Crystal	System	Method	Remark	Result
one iodine atom replacing aluminum in the outermost plane of the aluminum-terminated (110) face of gamma-TiAl	Miller indices refer to the four-atom cell	r2SCAN+rVV10 on rescaled rev-vdW-DF2 geometries	the same calculation in rev-vdW-DF2 missed its lab check on pure metals; the slab may have a lower magnetic state	energy to replace one aluminum atom with iodine, referred to gaseous HI less half a molecule of H₂ and to solid aluminum -0.77 eV; segregation energy relative to the equivalent site 5.5 Å below the surface (negative if this site is favored) -3.24 eV
Ni_Ta in TaSi₂(101̄2) (Si-terminated, site depth 3.3 Å)	-	BEEF-vdW on rescaled rev-vdW-DF2 geometries	the same calculation in rev-vdW-DF2 missed its lab check on pure metals	energy of substituting an atom from ferromagnetic solid nickel for tantalum, with the removed atom going to solid tantalum 1.72 eV; segregation energy relative to the equivalent site 4.2 Å below the surface (negative if this site is favored) -0.64 eV
Ni/Si-terminated NiSi(111) with one Si atom 4.9 Å below the surface replaced by S	axes chosen so that b < a < c	BEEF-vdW on rescaled rev-vdW-DF2 geometries	the same calculation in rev-vdW-DF2 missed its lab check on pure metals	substitution energy ΔE_sub (S reservoir: H₂S gas minus H₂, Si reservoir: solid Si) 1.08 eV
Al_Ru defect 3.0 Å below the Ru(101̄0) surface	-	r2SCAN+rVV10 on rescaled rev-vdW-DF2 geometries	the same calculation in rev-vdW-DF2 missed its lab check on pure metals	E_f(Al_Ru) with respect to solid Al and Ru -0.65 eV; segregation energy relative to the equivalent site 4.6 Å below the surface (negative if this site is favored) 0.01 eV